DFT results

Formula; Symmetry; Case; Functional; Remark; Activation energy of diffusion at a fixed vacancy concentration [eV]
Ni2Al3; P-3m1, #164; Fe diffusion via vacancies, on Al's site, paired with a vacancy of Al; r2SCAN; this method missed its lab check; 0.98
RuAl; Pm-3m, #221; Zr diffusion via vacancies, on Al's site, paired with a vacancy of Al; r2SCAN; "this method missed its lab check; a structure wasn't relaxed in its final electronic state; an upper bound; the vacancy wasn't relaxed in its final electronic state"; 3.30
TiSi; Pnma; Y migration by the vacancy mechanism, on Ti's site, paired with a vacancy of Ti, axes b < c < a; optB86b-vdW on r²SCAN geometries; the same calculation in r2SCAN missed its lab check; 3.16
HfN; Fm-3m; Ge migration by the vacancy mechanism, on N's site, paired with a vacancy of N; r2SCAN; this method missed its lab check; 3.38
ZrN; Fm-3m; Ir migration by the vacancy mechanism, on Zr's site, paired with a vacancy of Zr; optB86b-vdW on r²SCAN geometries; the same calculation in r2SCAN missed its lab check; 2.50
NiSi2; Fm-3m; Y migration by the vacancy mechanism, on Ni's site, paired with a vacancy of Ni; optB86b-vdW on r²SCAN geometries; the same calculation in r2SCAN missed its lab check; 0.53
TaN; P-62m, #189; Cu diffusion via vacancies, on Ta's site, paired with a vacancy of Ta; RPBE on r²SCAN geometries; "the same calculation in r2SCAN missed its lab check; may not be converged with the cell's size"; 3.58
Ti2N; P4_2/mnm, #136; Y diffusion via vacancies, on Ti's site, paired with a vacancy of Ti; optB86b-vdW on r²SCAN geometries; the same calculation in r2SCAN missed its lab check; 1.97
TiC; Fm-3m; Cd migration by the vacancy mechanism, on Ti's site, paired with a vacancy of Ti; optB86b-vdW on r²SCAN geometries; "the same calculation in r2SCAN missed its lab check; a lower path may be missing"; 1.97
RhSi; Pnma, #62; Ru diffusion via vacancies, on Rh's site, paired with a vacancy of Rh, axes b < a < c; RPBE on r²SCAN geometries; the same calculation in r2SCAN missed its lab check; 2.54
V2AlC; P6_3/mmc, #194; Ga diffusion via vacancies, on Al's site, paired with a vacancy of Al; r2SCAN; this method missed its lab check; 0.76
RuTi; Pm-3m; Re migration by the vacancy mechanism, on Ru's site, paired with a vacancy of Ru; PBEsol on r²SCAN geometries; the same calculation in r2SCAN missed its lab check; 4.45
Ta2N; P-31m, #162; Os diffusion via vacancies, on Ta's site, paired with a vacancy of Ta; RPBE on r²SCAN geometries; the same calculation in r2SCAN missed its lab check; 2.65
TaSi2; P6_222, #180; Nb diffusion via vacancies, on Ta's site, paired with a vacancy of Ta; r2SCAN; "this method missed its lab check; an upper bound"; 5.69
MoSi2; I4/mmm, #139; Zr diffusion via vacancies, on Mo's site, paired with a vacancy of Mo; PBEsol on r²SCAN geometries; "the same calculation in r2SCAN missed its lab check; may not be converged with the cell's size; an upper bound"; 5.89
W2C; P-31m, #162; Na diffusion via vacancies, on W's site, paired with a vacancy of W; r2SCAN; this method missed its lab check; 3.16
NbAl3; I4/mmm, #139; Mn diffusion via vacancies, on Al's site, paired with a vacancy of Al; r2SCAN; this method missed its lab check; 1.27
HfC; Fm-3m, #225; Sc diffusion via vacancies, on Hf's site, paired with a vacancy of Hf; optB86b-vdW on r²SCAN geometries; "the same calculation in r2SCAN missed its lab check; a lower path may be missing"; 4.96
TiB2; P6/mmm; Cr migration by the vacancy mechanism, on Ti's site, paired with a vacancy of Ti; optB86b-vdW on r²SCAN geometries; "the same calculation in r2SCAN missed its lab check; may not be converged with the cell's size"; 5.22
Ta2C; P-3m1, #164; Be diffusion via vacancies, on Ta's site, paired with a vacancy of Ta; r2SCAN; this method missed its lab check; 2.42
Ti2CN; I4_1/amd, #141; vacancy-assisted diffusion of substitutional Cd on Ti sites, an ordered alloy; RPBE on r²SCAN geometries; the same calculation in r2SCAN missed its lab check; 3.84
NbN; P-6m2, #187; Mn diffusion via vacancies, on N's site, paired with a vacancy of N; PBEsol on r²SCAN geometries; "the same calculation in r2SCAN missed its lab check; an upper bound; a lower path may be missing"; 2.53
ZrB2; P6/mmm, #191; Ti diffusion via vacancies, on Zr's site, paired with a vacancy of Zr; optB86b-vdW on r²SCAN geometries; "the same calculation in r2SCAN missed its lab check; may not be converged with the cell's size"; 5.73
RuSi; Pm-3m, #221; K diffusion via vacancies, on Ru's site, paired with a vacancy of Ru; PBEsol on r²SCAN geometries; "the same calculation in r2SCAN missed its lab check; may not be converged with the cell's size; an upper bound"; 2.99
Ni3Si; Pm-3m; Sc migration by the vacancy mechanism, starting from Sc on Ni's site and a vacancy of Ni, whose lowest pair has Sc moved to Si's site; r2SCAN; "this method missed its lab check; an upper bound"; 0.84